DFT results

crystal & system & theory & remark & result \\
\hline
2-atom Ti nanocluster on the CH$_3$-capped Si(111) surface, one CH$_3$ per top Si atom & lowest flat-lying form & r2SCAN+rVV10 & may include a change of the surface itself; an atom lies within the surface; the flat form isn't level & minimum Ti-Ti interatomic distance in the cluster 2.66 Å; nearest-neighbour distance to surface H 2.00 Å; total Hirshfeld spin moment of the cluster 1.1 μB; cluster adhesion energy referenced to the unrelaxed gas-phase cluster in its supported shape (positive means bound) 2.06 eV \\
Ti_3/β-Mo$_2$N(001) (bare surface) & lowest flat-lying form & DFT (PBEsol) & - & minimum Ti-Ti interatomic distance in the cluster 2.72 Å; nearest-neighbour distance to surface N 1.95 Å; net Bader charge of the cluster 2.00 e; total Hirshfeld spin moment of the cluster 0.0 μB; cluster adhesion energy referenced to the unrelaxed gas-phase cluster in its supported shape (positive means bound) 11.46 eV \\
adsorbed titanium cluster of 6 atoms on graphene & lowest flat-lying form & r2SCAN+rVV10 & - & minimum Ti-Ti interatomic distance in the cluster 2.59 Å; nearest-neighbour distance to surface C 2.18 Å; net Bader charge of the cluster 3.55 e; total Hirshfeld spin moment of the cluster 0.2 μB; cluster adhesion energy referenced to the unrelaxed gas-phase cluster in its supported shape (positive means bound) 6.98 eV \\
a 6-atom Ti cluster on α-cristobalite SiO2(101) with 4.9 F per nm² & lowest heaped or upright form & r2SCAN+rVV10 & an atom lies within the surface & minimum Ti-Ti interatomic distance in the cluster 2.39 Å; nearest-neighbour distance to surface F 2.03 Å; net Bader charge of the cluster 2.79 e; total Hirshfeld spin moment of the cluster 4.0 μB; cluster adhesion energy referenced to the unrelaxed gas-phase cluster in its supported shape (positive means bound) 4.13 eV \\